DFT results

- rhombohedral perovskite LaAlO₃, (Sr(La) + Hᵢ) complex, charge state 0: r2SCAN Q_O (Bader, single atom at r = 3.5 Å from the defect centre) -1.56 e, mean Bader charge on 2 O atoms at 3.7 Å from the defect centre -1.56 e, Q_O (Bader, single atom at r = 4.1 Å from the defect centre) -1.57 e
- vacuum-separated Hf₀.₅Zr₀.₅O₂ (001) slab containing 6 cation layers and constructed from the monoclinic structure (space group P21/c), Hf and Zr in alternate planes, 2×1 cell, bare, doped with 2 Sc for Hf and 1 O vacancy per 53 Å² cell, dopants in the second cation layer at the face with the lower vacuum level before doping: r2SCAN+rVV10 (remark: not checked against measurements) dopant-induced mean bond-vector change of cation layer 1 (layers counted from the face with the higher vacuum level prior to doping) 0.02 Å, dopant-induced mean bond-vector change of cation layer 2 (layers counted from the face with the higher vacuum level prior to doping) 0.03 Å, dopant-induced mean bond-vector change of cation layer 3 (layers counted from the face with the higher vacuum level prior to doping) 0.05 Å, dopant-induced mean bond-vector change of cation layer 4 (layers counted from the face with the higher vacuum level prior to doping) 0.12 Å, dopant-induced mean bond-vector change of cation layer 5 (layers counted from the face with the higher vacuum level prior to doping) 0.43 Å, dopant-induced mean bond-vector change of cation layer 6 (layers counted from the face with the higher vacuum level prior to doping) 0.75 Å
- reactant complex of the gas-phase protolysis Sc(acac)3 + CH3OH → Sc(CH3O)(acac)2 + Hacac, singlet; Hacac: acetylacetone (enol), acac: acetylacetonate: ωB97X-D3(BJ) r_Sc–O (bond cleaved in the reaction) 2.08 Å, Mayer bond order of the reaction's scissile Sc–O bond 0.82, r_H–O (bond cleaved in the reaction) 0.97 Å, Mayer bond order of the reaction's scissile H–O bond 0.94, distance between the Sc and O atoms that become bonded in the reaction 4.14 Å, Mayer bond order for the scandium–oxygen bond established in the course of the reaction 0.00
- F-for-OH exchanged (5.4 nm⁻²) reconstructed amorphous Al₂O₃ with OH, recoil ejection of AlF from the surface, outward-normal kick to AlF (2× Al-O, 2× Al-F surface bonds, Al at −1.39 Å relative to the highest atom), 1.11 nm² cell area, 0 K, one trajectory, 12.31 eV recoil, fragment comprising the kicked atoms and ligands that remained bound to them, less any that dissociated: r2SCAN molecular dynamics (remark: a learned potential made the glass) restoring force acting on the outgoing fragment, t = 103.99 fs -0.19 eV/Å, restoring force acting on the outgoing fragment, t = 139.99 fs -1.61 eV/Å
- polar orthorhombic (Pca21) ZrO2 with Nd on 6.25% of the cation sites and compensating vacancies on 1.56% of the O sites, (001) film at -2% biaxial strain, one quasi-random Zr30Nd2O63 cell: r2SCAN+rVV10 effective coordination number (ECN) of Nd 6.5, average bond length of Nd 2.339 Å, effective coordination number (ECN) of Zr 6.7, average bond length of Zr 2.129 Å, effective coordination number (ECN) of O 3.3, average bond length of O 2.133 Å
- cubic MgZn₃Se₄ (space group P4̄3m), O(Se) defect, ordered alloy: DD-RSH-CAM distance between O and its nearest neighbor Mg in the 0 charge state 2.00 Å, O dopant offset from the lattice site at q = 0 0.04 Å
- β-Si₃N₄(0001) with 6.0 NH₂/nm² and 6.0 NH/nm², band of the wag of CH2 bonded to C and Ru (the higher in wavenumber of 2 such; one mode per cell) at the reacting site after the step Ru(dmbd)(CO)3 → Ru(dmbd)(CO)2* + CO (dmbd = 2,3-dimethylbutadiene), in-plane cell area of 1.5 nm²: r2SCAN+rVV10 (remark: such values missed their lab check in r2SCAN+rVV10; the product may have lower forms) harmonic vibrational frequency 984 cm⁻¹, harmonic freq. (deuterated, H → D) 761 cm⁻¹
- H-covered AlN(0001)-2×2 with N adatoms, reaction B(C2H5)3(g) + H* → B(C2H5)2* + C2H6(g) (exchange with a surface group; the molecule's C atom bonds to the surface group's H atom, and the rest of the molecule stays on the surface) at a surface N adatom, in-plane supercell area of 1.00 nm²: r2SCAN+rVV10 zero-point correction to the activation barrier (from an intermediate) -0.14 eV, zero-point correction to E_TS − E(separated reactants) -0.13 eV, vibrational zero-point energy of the separated products relative to the separated reactants -0.04 eV